DFT results

Calculations on YMgZn2Ga2 [P-3m1] with DFT-r2SCAN (remark: metallic, and in good metals electrons carry most of the heat) yield a Pugh's ductility index (B/G) of 1.44, a P-wave velocity V_P of 4.98 km s⁻¹, a S-wave velocity V_S of 2.99 km s⁻¹, an average sound speed v_avg of 3.31 km s⁻¹, a Debye temperature of 373 K and a minimum lattice thermal conductivity κ_min of 0.88 W/(m·K).

With DFT-r2SCAN, we obtain for Cr2Pd9In [P4/mmm] an E_f of -0.26 eV/atom.

Calculations on silver hexacyanocobaltate(III) [P-31m] with DFT-HSE06 yield a calculated band-gap energy of 4.86 eV.

Calculations on Ca2PdAu [P4/mmm] with DFT-r2SCAN yield a DOS at E_F with SOC of 0.44 per eV per atom.